First-principles data

formula, space group, theory, remark, result
monoclinic Au6Ga2Mn, "C2/c, #15", r2SCAN, -, worst-axis resistivity scaling figure of merit ρ0 × λ 20.8 ×10⁻¹⁶ Ω m²; spin polarization of the current 26 %
orthorhombic CrSbTi, "Pnma, #62", r2SCAN, -, magnitude of the Cr quadrupole coupling constant 7.26 MHz; highest NQR transition frequency for Cr 3.70 MHz; Vzz(Sb) -3.21 ×10²¹ V/m²; EFG asymmetry parameter η at the Sb site 0.40; magnitude of the Sb quadrupole coupling constant 42.2 MHz; highest NQR transition frequency for Sb 12.3 MHz
orthorhombic Cl2I2In2Sn, "Immm, #71", r2SCAN+rVV10 shifted to the HSE06 gap, -, "calculated energy difference ΔE (absorption onset minus band gap) 0.11 eV; direct absorption onset at α = 10 μm⁻¹ 2.84 eV; linear absorption coefficient (direct transitions, 589 nm) 5.1 per μm; ideal PCE at 0.5 μm absorber thickness (direct transitions only) 21.2 %"
tetragonal AgIn2Y, "P4/mmm, #123", r2SCAN, -, unscreened free-carrier plasma energy ħω_p 5.79 eV; minimum Drude plasma frequency over polarization directions 5.20 eV; energy of the lowest-lying plasmon 11.94 eV; −ε′/ε″ (633 nm) 0.22; αs (opaque sample) 36 %; VLT (10 nm film) 21 %
cubic Cd3HgTe4, "P-43m, #215", r2SCAN+rVV10, -, Te 5p electron count per atom (filled states) 5.0; VBM-referenced center of mass of the occupied Te 5p partial DOS -2.09 eV
Na3PaCl7, Cm, r2SCAN+rVV10 shifted to the HSE06 gap, -, long-wavelength refractive index 1.67; electronic contribution to the dielectric constant 2.78; n(589 nm) 1.69; birefringence Δn at long wavelengths 0.018; double refraction for 589 nm light 0.021; Abbe value 44
trigonal Fe2O9Sr3Ti, "P-3m1, #164", r2SCAN+U, -, worst-axis resistivity scaling figure of merit ρ0 × λ 113 ×10⁻¹⁶ Ω m²; spin polarization of the current 98 %
tetragonal NdO2PuSb2Zn2, "P4mm, #99", r2SCAN, 4f levels left out, convex hull distance ΔE_hull 7 meV atom⁻¹; mass per unit volume 7.99 g/cm³; total magnetization excluding 4f moments 0.00 μB per formula unit
monoclinic GeIr2La2, "C2/c, #15", r2SCAN, -, Ge 4s electron count per atom (filled states) 1.4; barycentre of the filled part of the Ge 4s band referenced to the Fermi energy -9.10 eV; Ge 4p electron count per atom (filled states) 2.8; barycentre of the filled part of the Ge 4p band referenced to the Fermi energy -3.30 eV
CaLa2CoSn, P4/mmm, r2SCAN, -, λ at the reflectance dip 560 nm; R_min at the reflectivity dip 44 %
rhombohedral Se2Zr, "R-3m, #166", r2SCAN+SOC, -, spin-orbit split-off energy 0.47 eV; valence-band spin-splitting energy 0.00 meV; linear-in-k valence-band spin-splitting parameter 0.00 eV Å; conduction-band spin splitting Δc 0.00 meV; linear spin-splitting coefficient of the conduction band 0.00 eV Å
monoclinic C15H12O2, "P2_1, #4", r2SCAN+rVV10 shifted to the HSE06 gap, -, refractive index at 589 nm at 46° to the c axis 1.79; index of refraction along b at a wavelength of 589 nm 1.80; index of refraction at 42° to the a-axis for a wavelength of 589 nm 1.88
monoclinic Pt2RhTe6, "C2/m, #12", r2SCAN+rVV10, -, average net Bader charge per Pt atom -0.44 e; average net Bader charge per Rh atom -0.18 e; average net Bader charge per Te atom 0.18 e
YbLu2Po4, P2/m, r2SCAN+rVV10, -, Yb 5d electron count per atom (filled states) 1.7; barycentre of the filled part of the Yb 5d band referenced to the Fermi energy -5.05 eV; Yb 4f electron count per atom (filled states) 13.9; barycentre of the filled part of the Yb 4f band referenced to the Fermi energy -0.15 eV; Lu 5d electron count per atom (filled states) 1.9; barycentre of the filled part of the Lu 5d band referenced to the Fermi energy -3.53 eV
tetragonal Ba4In2S5Te2, "P4/mbm, #127", r2SCAN+rVV10, -, "electron effective mass for density of states calculations 4.5 m_0; Nc at 300 K 2.4e+20 per cm³; energy separation to the next conduction band 0.00 eV; effective hole mass 0.85 m_0; m*_DOS,h 2.4 m_0; effective density of states in the valence band at 300 K 9.3e+19 per cm³"
orthorhombic CFeLa, "Fmmm, #69", r2SCAN+rVV10, -, magnetic moment per atom 0.0 μ_B/atom
LiInUBr6, P-31c, r2SCAN+U, -, magnitude of the In quadrupole coupling constant 17.8 MHz; highest NQR transition frequency for In 2.97 MHz; Vzz(Br) 8.97 ×10²¹ V/m²; EFG asymmetry parameter η at the Br site 0.92; magnitude of the Br quadrupole coupling constant 66.9 MHz; highest NQR transition frequency for Br 37.9 MHz
V6InAl, Pm-3, r2SCAN, -, volume 15 Å³/atom
K2TlI3, Immm, r2SCAN+rVV10, -, VBM-referenced center of mass of the occupied I 5p partial DOS -1.26 eV
Co2GeS4, Fd-3m, r2SCAN, -, unscreened free-carrier plasma energy ħω_p 2.79 eV; energy of the lowest-lying plasmon 21.23 eV; αs (opaque sample) 59 %; VLT (10 nm film) 42 %; mean interband ε″ (800–2500 nm) 15
Y3Fe6CoNi2, R-3m, r2SCAN, -, logarithmic volume derivative of the magnetic moment 0.83; bulk modulus 110 GPa
MgCdS2, P-4m2, r2SCAN, -, "electron effective mass for density of states calculations 0.24 m_0; Nc at 300 K 2.9e+18 per cm³; energy separation to the next conduction band 1.51 eV; effective hole mass 1.2 m_0; m*_DOS,h 2.3 m_0; effective density of states in the valence band at 300 K 8.7e+19 per cm³"
Sc2CoSi, Amm2, r2SCAN, -, Drude plasma energy ħΩ_p 2.94 eV; r.m.s. Fermi speed 3.11 ×10⁵ m/s; electrical resistivity times electron MFP 18.9 ×10⁻¹⁶ Ω m²; minimum plasma energy ħω_p 1.26 eV; largest principal plasma frequency 4.29 eV; resistivity–mean free path product along the best axis 9.83 ×10⁻¹⁶ Ω m²
MgSO4·5H2O, P-1, r2SCAN+rVV10, -, average net Bader charge per Mg atom 1.79 e; average net Bader charge per H atom 0.64 e; average net Bader charge per S atom 4.09 e; average net Bader charge per O atom -1.36 e